| formula | system | theory | remark | result |
|---|---|---|---|---|
| Σ7(321)[-111] symmetric tilt GB of CsCl-type NiAl with Al replacing Ni | areal solute density 1.09 atoms/nm² | r2SCAN + Landauer transport | this method missed its lab check on pure metals' clean boundaries; may not be converged | solute-induced increase in specific grain boundary resistance 0.043 fΩ m²; RA product 0.782 fΩ m²; average reflection probability R 44.9 %; Landauer G/A 0.5747 ×10¹⁵ S/m² |
| Pca2₁ ZrO2 with 6.25% Ti on the cation sites | (001) film, ε_xx = ε_yy = -3%, single SQS cell (Zr30Ti2O64) | r2SCAN+rVV10 | - | effective coordination number of titanium 6.3; d_mean(Ti), bond length 2.014 Å; effective coordination number of zirconium 6.8; d_mean(Zr), bond length 2.121 Å; effective coordination number of oxygen 3.4; d_mean(O), bond length 2.109 Å |
| F-terminated α-quartz SiO2(0001) (9.7 F/nm²) | etch step (*O)2SiF2 + HCl(g) → (*O)SiClF2 + *OH (HCl breaking the Si-O back bond), 1.44 nm² slab model | r2SCAN+rVV10 | - | interatomic distance between the newly bonded Si and Cl atoms in the product 1.99 Å; interatomic distance between the newly bonded O and H atoms in the product 0.96 Å |
| clean TiN(100) surface | MoCl5 adsorbed on a full inhibitor layer of bis(dimethylamino)dimethylsilane (bound by SiMe2(NMe2)2 → SiC4H12N* + C2H6N*; 1.1 per nm²), slab cell with a surface area of 1.78 nm² | optB88-vdW//r2SCAN+rVV10 | not checked against measurements | E_ads of the molecule (negative = bound) -3.90 eV |
| substrate-free ZrO2 film 8 cation layers thick, cut parallel to the (110) plane of the monoclinic P21/c crystal | after adsorption of 2 H2O per 39 Å² on each of the two surfaces | one-shot HSE06 on r2SCAN+rVV10 orbitals and geometries | this method missed its lab check; sensitive to the arrangement of H; the k-mesh can miss a band edge | IE from the bulk valence band edge (two-face mean) 6.58 eV |
| reaction SiH3CH3* → SiH2CH3* + H* on Si-terminated ZrSi2(021) (axes c < a < b) | - | rev-vdW-DF2 | DFT didn't follow the whole path | breaking Si-H bond distance at the TS 1.53 Å; magnitude of the imaginary frequency at the transition state in the rigid-slab approximation 66 cm^-1; net Bader charge on the adsorbate in the activated complex -0.09 e; zero-point energy correction to the forward activation energy -0.02 eV |
| reaction Al(CH3)(Cp)* → Al(Cp)* + CH3* on Al-terminated θ-CuAl2(001) | - | RPBE//rev-vdW-DF2 | this method puts whole depositions too far uphill; a bond is so stretched that an adsorbate may be little more than its pieces | reaction energy relative to isolated adsorbed species, without coadsorbate interactions -0.43 eV |
| single Fe atom on freestanding 1H-MoS2 monolayer with two adjacent S vacancies in the top S layer | at the transition state for crossing the sheet | r2SCAN+rVV10 | - | ΔE_def(sheet) 3.59 eV |
| gaseous SiMe2(OEt)2 | name: diethoxydimethylsilane | B2GP-PLYP-D3(BJ)//ωB97X-D3(BJ) | not checked against measurements | vertical ionization energy 10.10 eV; first adiabatic ionization energy 9.09 eV |
| amorphous InGaZnO4 | In atom (bonded to 5 O at 2.06 to 2.21 Å), no defects, quench #4 | HSE06 on r2SCAN geometries | such values missed their lab check, which had only other elements; a learned potential made the glass | ¹¹⁵In C_Q -135 MHz |
| SiF2I adsorbed on Co/Si-terminated CoSi(100) | - | RPBE//rev-vdW-DF2 | the same calculation in rev-vdW-DF2 missed its lab check | formation energy relative to HF(g), SiH4(g), HI(g) and H2(g) -3.86 eV |
| the aqueous cleavage of the In-Sb bond of In(OH)2(H2O)-SbH2 (a cluster model of InSb) by HBr | 3 further explicit waters, etchant at 1 mol/L, its parts already together, direct path with no adduct | r2SCAN-D4/SMD//B3LYP-D4 | this method missed its lab check; includes the metal's uptake of water; the metal may hold too few waters | relative Gibbs energy of the pre-reactive complex (25 °C, separated reactants as zero) -53.2 kJ/mol; free energy of TS1 (H transfer) relative to isolated reactants at 25 °C 55.9 kJ/mol; G_INT − ΣG(isolated reactants) at 25 °C for the intact-bond intermediate with nothing new on the metal apart from water 38.8 kJ/mol; Gibbs energy of the second transition state relative to the separated reactants (In-Br forms and In-Sb breaks, 25 °C) 55.1 kJ/mol; relative free energy of the product complex (PC) at 25 °C, with the sum of the isolated reactants set to zero 5.6 kJ/mol |
| the gas-phase dissociative electron attachment e⁻ + CrS2 → CrS⁻ + S | - | r2SCAN-D4//ωB97X-D3(BJ) | not checked against measurements | E_th (thermochemical, 0 K) 2.03 eV |
| near-interface oxygen vacancy in a-Al2O3/a-InGaZn4O7 | 2.1 Å from interface 2 in a-Al2O3, coordinated by 3 Al | TASK | one site in one model; a nearby site is lower; a lower state of another sort isn't counted; not converged with the cell's size; a lower structure may be missing; the same calculation in HSE06 missed its lab check | effective Hubbard correlation energy U of the defect at charge +1 -1.52 eV |
| fluorinated anatase TiO2(101), with 5.2 terminal F and 5.2 bridging F per nm² | etch step *TiF2 + HCl(g) → *TiF2-Cl + H (on 1 F) (HCl splitting its H-Cl bond), 1.16 nm² cell | r2SCAN+rVV10 | - | theoretical electronic gap of the starting thin slab model, counting surface states 2.93 eV; theoretical E_gap (thin slab, incl. surface states, TS) 2.63 eV |
| perovskite-structured SrTiO3 | relaxed to zero stress, I4/mcm symmetry, referred to the pseudocubic cell with a ≤ b ≤ c | LDA | the same calculation in PBEsol on the r2SCAN+rVV10 structure missed its lab check | optical dielectric constant along the a axis 6.33; ε_∞ (E ∥ b) 6.33; ε^∞_cc 6.37 |